Calculations on interstitial H (charge 0; spin moment 1 μB; 1.0 Å into the amorphous SiO2 from the interface at the C face (000-1) of 4H-SiC; nearest its centre are H at 0.0 Å, O at 1.0 Å and O at 1.7 Å) in a stack of nitrided SiO2 on the polar faces of 4H-SiC with PBEsol on HSE06 geometries (remark: atoms' shifts narrowly missed their lab check; one small model of the interface; the H stays a proton, with its electrons on the stack's own atoms) yield an initial-state O 1s BE with the defect minus that without it, for one atom 3.2 Å from the defect center of 0.08 eV, an initial-state Si 2p BE with the defect minus that without it, for one atom 3.2 Å from the defect center of 0.08 eV and an initial-state Si 2p BE with the defect minus that without it, for one atom 3.3 Å from the defect center of 0.06 eV.
Calculations on interstitial H (1.7 Å into the monoclinic HfO2(010) from the electrode's outer plane; nearest its centre are H at 0.0 Å, Ti at 1.8 Å and Hf at 2.1 Å) in a stack of monoclinic HfO2(010) between TiN(001) electrodes with PBEsol on r²SCAN geometries (remark: atoms' shifts narrowly missed their lab check; one small model of the interface; the stack has a lower, rebuilt form; includes a wider rearrangement of the stack; atoms move off their sites) yield an initial-state O 1s BE with the defect minus that without it, for one atom 2.6 Å from the defect center of -0.09 eV, an initial-state N 1s BE with the defect minus that without it, for one atom 2.6 Å from the defect center of 0.31 eV, an initial-state O 1s BE with the defect minus that without it, for one atom 2.7 Å from the defect center of 0.64 eV, an initial-state N 1s BE with the defect minus that without it, for one atom 2.7 Å from the defect center of -0.03 eV, an initial-state N 1s BE with the defect minus that without it, for one atom 2.9 Å from the defect center of -0.32 eV and an initial-state O 1s BE with the defect minus that without it, for one atom 3.1 Å from the defect center of -0.09 eV.